Computed values

Q: What does ωB97X-D3(BJ) give for gaseous TiCp(NH2) (name: amido(cyclopentadienyl)titanium)?
A: The Hirshfeld charge on the Ti atom is 0.34 e, the Hirshfeld charge on the cyclopentadienyl ligand is -0.10 e, the Hirshfeld charge on the amido ligand is -0.24 e, the Hirshfeld spin population on the Ti atom is 1.81, the Hirshfeld spin population on the cyclopentadienyl ligand is 0.16 and the Hirshfeld spin population on the amido ligand is 0.03.

Task: estimate the ωB97X-D3(BJ) result for gaseous TiF2(NH3)⁻ (doublet, anion of: amminedifluorotitanium).
Answer: Hirshfeld charge on the Ti atom -0.05 e, Hirshfeld charge on each F atom -0.36 e, Hirshfeld charge on the ammine ligand -0.24 e, Hirshfeld spin population on the Ti atom 1.48, Hirshfeld spin population on each F atom 0.01 and Hirshfeld spin population on the ammine ligand -0.49

Q: What does ωB97X-D3(BJ) give for gaseous TiCl2(NEtMe)⁻ (triplet, anion of: dichloro(ethylmethylamido)titanium)?
A: The Hirshfeld charge on the Ti atom is 0.17 e, the Hirshfeld charge on each Cl atom is -0.40 e, the Hirshfeld charge on the ethylmethylamido ligand is -0.36 e, the Hirshfeld spin population on the Ti atom is 1.84, the Hirshfeld spin population on each Cl atom is 0.03 and the Hirshfeld spin population on the ethylmethylamido ligand is 0.10.

Task: estimate the ωB97X-D3(BJ) result for gaseous TiMe (name: methyltitanium).
Answer: Hirshfeld charge on the Ti atom 0.27 e, Hirshfeld charge on the methyl ligand -0.28 e, Hirshfeld spin population on the Ti atom 2.95 and Hirshfeld spin population on the methyl ligand 0.05

Task: estimate the ωB97X-D3(BJ) result for gaseous TiI3⁻ (triplet, anion of: titanium triiodide).
Answer: Hirshfeld charge on the Ti atom 0.10 e, least positive Hirshfeld charge on one I atom -0.38 e, most positive Hirshfeld charge on one I atom -0.34 e, Hirshfeld spin population on the Ti atom 1.87, lowest Hirshfeld spin population on one I atom 0.02 and highest Hirshfeld spin population on one I atom 0.06

Task: estimate the ωB97X-D3(BJ) result for gaseous TiO (name: titanium monoxide).
Answer: Hirshfeld charge on the Ti atom 0.45 e, Hirshfeld charge on the O atom -0.45 e, Hirshfeld spin population on the Ti atom 2.06 and Hirshfeld spin population on the O atom -0.06

Task: estimate the ωB97X-D3(BJ) result for gaseous TiCl2(NH2) (name: amidodichlorotitanium).
Answer: Hirshfeld charge on the Ti atom 0.51 e, Hirshfeld charge on each Cl atom -0.21 e, Hirshfeld charge on the amido ligand -0.09 e, Hirshfeld spin population on the Ti atom 1.00, Hirshfeld spin population on each Cl atom 0.01 and Hirshfeld spin population on the amido ligand -0.01

Q: What does ωB97X-D3(BJ) give for gaseous Ti(MeCp)Br3⁻ (doublet, anion of: tribromo(methylcyclopentadienyl)titanium)?
A: The Hirshfeld charge on the Ti atom is 0.22 e, the Hirshfeld charge on the methylcyclopentadienyl ligand is -0.22 e, the least positive Hirshfeld charge on one Br atom is -0.35 e, the most positive Hirshfeld charge on one Br atom is -0.33 e, the Hirshfeld spin population on the Ti atom is 0.86 and the Hirshfeld spin population on the methylcyclopentadienyl ligand is 0.04.

Task: estimate the ωB97X-D3(BJ) result for gaseous TiCl2(NH3) (name: amminedichlorotitanium).
Answer: Hirshfeld charge on the Ti atom 0.31 e, least positive Hirshfeld charge on one Cl atom -0.31 e, most positive Hirshfeld charge on one Cl atom -0.30 e, Hirshfeld charge on the ammine ligand 0.30 e, Hirshfeld spin population on the Ti atom 1.90 and lowest Hirshfeld spin population on one Cl atom 0.02

Task: estimate the ωB97X-D3(BJ) result for gaseous TiClBr2⁺ (singlet, cation of: dibromochlorotitanium).
Answer: Hirshfeld charge on the Ti atom 0.71 e, Hirshfeld charge on the Cl atom 0.05 e and Hirshfeld charge on each Br atom 0.12 e

Q: What does ωB97X-D3(BJ) give for gaseous TiF2 (name: titanium difluoride)?
A: The Hirshfeld charge on the Ti atom is 0.61 e, the Hirshfeld charge on each F atom is -0.30 e, the Hirshfeld spin population on the Ti atom is 1.98 and the Hirshfeld spin population on each F atom is 0.01.

Q: What does ωB97X-D3(BJ) give for gaseous TiCl(OMe)⁻ (doublet, anion of: chloro(methoxo)titanium)?
A: The Hirshfeld charge on the Ti atom is -0.21 e, the Hirshfeld charge on the Cl atom is -0.41 e, the Hirshfeld charge on the methoxo ligand is -0.38 e, the Hirshfeld spin population on the Ti atom is 1.02, the Hirshfeld spin population on the Cl atom is 0.00 and the Hirshfeld spin population on the methoxo ligand is -0.01.

Task: estimate the ωB97X-D3(BJ) result for gaseous TiF3Cl⁻ (doublet, anion of: chlorotrifluorotitanium).
Answer: Hirshfeld charge on the Ti atom 0.42 e, least positive Hirshfeld charge on one F atom -0.35 e, most positive Hirshfeld charge on one F atom -0.34 e, Hirshfeld charge on the Cl atom -0.38 e, Hirshfeld spin population on the Ti atom 0.90 and lowest Hirshfeld spin population on one F atom 0.02

Task: estimate the ωB97X-D3(BJ) result for gaseous TiCpCl3⁺ (doublet, cation of: trichloro(cyclopentadienyl)titanium).
Answer: Hirshfeld charge on the Ti atom 0.40 e, Hirshfeld charge on the cyclopentadienyl ligand 0.70 e, least positive Hirshfeld charge on one Cl atom -0.05 e, most positive Hirshfeld charge on one Cl atom 0.00 e, Hirshfeld spin population on the Ti atom 0.04 and Hirshfeld spin population on the cyclopentadienyl ligand 0.74

Task: estimate the ωB97X-D3(BJ) result for gaseous TiCl4(NMe3)⁺ (doublet, in loosely held pieces, cation of: tetrachloro(trimethylamine)titanium).
Answer: Hirshfeld charge on the Ti atom 0.43 e, least positive Hirshfeld charge on one Cl atom -0.10 e, most positive Hirshfeld charge on one Cl atom -0.03 e, Hirshfeld spin population on the Ti atom 0.00 and Hirshfeld spin population on each Cl atom 0.00

Task: estimate the ωB97X-D3(BJ) result for gaseous TiCl4(PMe3)⁺ (doublet, cation of: tetrachloro(trimethylphosphine)titanium).
Answer: Hirshfeld charge on the Ti atom 0.41 e, least positive Hirshfeld charge on one Cl atom -0.07 e, most positive Hirshfeld charge on one Cl atom -0.02 e, Hirshfeld charge on the trimethylphosphine ligand 0.83 e, Hirshfeld spin population on the Ti atom 0.02 and lowest Hirshfeld spin population on one Cl atom 0.00

Q: What does ωB97X-D3(BJ) give for gaseous TiMeCl2 (name: dichloro(methyl)titanium)?
A: The Hirshfeld charge on the Ti atom is 0.52 e, the Hirshfeld charge on the methyl ligand is -0.12 e, the Hirshfeld charge on each Cl atom is -0.20 e, the Hirshfeld spin population on the Ti atom is 1.00, the Hirshfeld spin population on the methyl ligand is -0.01 and the Hirshfeld spin population on each Cl atom is 0.01.

Task: estimate the ωB97X-D3(BJ) result for gaseous TiCl3(StBu) (name: (tert-butanethiolato)trichlorotitanium).
Answer: Hirshfeld charge on the Ti atom 0.37 e, least positive Hirshfeld charge on one Cl atom -0.15 e, most positive Hirshfeld charge on one Cl atom -0.12 e and Hirshfeld charge on the tert-butanethiolato ligand 0.03 e

Task: estimate the ωB97X-D3(BJ) result for gaseous TiHF3⁺ (doublet, rearranged, cation of: trifluorohydridotitanium).
Answer: Hirshfeld charge on the Ti atom 1.06 e, Hirshfeld charge on the H atom 0.33 e, least positive Hirshfeld charge on one F atom -0.18 e, most positive Hirshfeld charge on one F atom -0.02 e, Hirshfeld spin population on the Ti atom 0.98 and Hirshfeld spin population on the H atom 0.00

Q: What does ωB97X-D3(BJ) give for gaseous Ti(OiPr)3 (name: triisopropoxotitanium)?
A: The Hirshfeld charge on the Ti atom is 0.55 e, the Hirshfeld charge on each isopropoxo ligand is -0.18 e, the Hirshfeld spin population on the Ti atom is 0.98 and the Hirshfeld spin population on each isopropoxo ligand is 0.01.

Task: estimate the ωB97X-D3(BJ) result for gaseous Ti(SiH3)Cl3 (name: trichloro(silyl)titanium).
Answer: Hirshfeld charge on the Ti atom 0.35 e, Hirshfeld charge on the silyl ligand 0.01 e and Hirshfeld charge on each Cl atom -0.12 e

Q: What does ωB97X-D3(BJ) give for gaseous TiCl3(OtBu)⁻ (doublet, anion of: (tert-butoxo)trichlorotitanium)?
A: The Hirshfeld charge on the Ti atom is 0.33 e, the least positive Hirshfeld charge on one Cl atom is -0.35 e, the most positive Hirshfeld charge on one Cl atom is -0.34 e, the Hirshfeld charge on the tert-butoxo ligand is -0.29 e, the Hirshfeld spin population on the Ti atom is 0.89 and the lowest Hirshfeld spin population on one Cl atom is 0.01.

Q: What does ωB97X-D3(BJ) give for gaseous TiOF2⁻ (doublet, anion of: difluorooxotitanium)?
A: The Hirshfeld charge on the Ti atom is 0.34 e, the Hirshfeld charge on the O atom is -0.58 e, the Hirshfeld charge on each F atom is -0.38 e, the Hirshfeld spin population on the Ti atom is 0.99, the Hirshfeld spin population on the O atom is -0.01 and the Hirshfeld spin population on each F atom is 0.01.

Q: What does ωB97X-D3(BJ) give for gaseous TiCl(NH2)2⁺ (singlet, cation of: diamidochlorotitanium)?
A: The Hirshfeld charge on the Ti atom is 0.87 e, the Hirshfeld charge on the Cl atom is -0.04 e and the Hirshfeld charge on each amido ligand is 0.08 e.

Task: estimate the ωB97X-D3(BJ) result for gaseous TiH(NHMe)3⁻ (doublet, anion of: hydridotris(methylamido)titanium).
Answer: Hirshfeld charge on the Ti atom 0.28 e, Hirshfeld charge on the lone H on the central Ti -0.27 e, least positive Hirshfeld charge on one methylamido ligand -0.34 e, most positive Hirshfeld charge on one methylamido ligand -0.32 e, Hirshfeld spin population on the Ti atom 0.91 and Hirshfeld spin population on the lone H on the central Ti 0.01

Q: What does ωB97X-D3(BJ) give for gaseous TiH3Cl⁺ (doublet, rearranged, cation of: chlorotrihydridotitanium)?
A: The Hirshfeld charge on the Ti atom is 0.89 e, the least positive Hirshfeld charge on one H atom is -0.09 e, the most positive Hirshfeld charge on one H atom is 0.11 e, the Hirshfeld charge on the Cl atom is 0.00 e, the Hirshfeld spin population on the Ti atom is 1.00 and the lowest Hirshfeld spin population on one H atom is -0.01.